Calculated properties

Formula; Symmetry; Case; Theory; Remark; Result
IrAl; Pm-3m; W on Al's site; DFT-r2SCAN; -; "Bader charge of W 1.12 e; magnetic moment of W 0.66 μB; relaxation volume 7.3 Å³; shortest W-Ir distance 2.62 Å; shortest W-Al distance 3.00 Å"
pristine tungsten (110) substrate; -; "surface W atom (bonded to 10 W, and to N of the adsorbate; 0.1 Å above the adsorbate-free surface's top heavy atom) beside intact adsorbed SiMe3(NEt2), surface coverage 0.88 nm⁻²"; r2SCAN on r2SCAN+rVV10 geometries; -; "Bader charge of W (ground state) 0.15 e; Bader charge of W (with the core hole, counting its charge) -0.42 e"
SiO2(101) (α-cristobalite, single SiOH: 4.9 nm⁻²); -; "W atom (in C2H5Cl3W; bonded to C and 3 Cl, and to O of the surface) of the adsorbed product of the step O-WCl4* + BEt3 → O-WEtCl3* + BEt2Cl (earlier: WCl5 binds at O-H and loses Cl as HCl), surface coverage 0.61 nm⁻²"; r2SCAN on r2SCAN+rVV10 geometries; the product may have lower forms; "Bader charge of W (ground state) 2.29 e; Bader charge of W (with the core hole, counting its charge) 2.05 e; local spin moment of W (ground state) 0.86 μB; local spin moment of W (with the core hole) 0.77 μB; adsorbate's gain of Bader electrons with the core hole (which overstates the charge transfer) 0.33"
Au; Fm-3m; W diffusion by exchange with a vacancy, substitutional on the Au site, paired with V_Au; DFT-r2SCAN; -; "Bader charge of W (at the transition state) 1.12 e; magnetic moment of W (at the transition state) 2.34 μB; relaxation volume (at the transition state) -2.9 Å³; shortest W-Au distance (at the transition state) 2.68 Å"
bare GaN(10-10) surface; -; W atom (bonded to 6 F, and to N of the surface) of intact adsorbed WF6, surface coverage 1.01 nm⁻²; r2SCAN on r2SCAN+rVV10 geometries; partly dissociated, with a bond stretched by over 18%; Bader charge of W (ground state) 3.21 e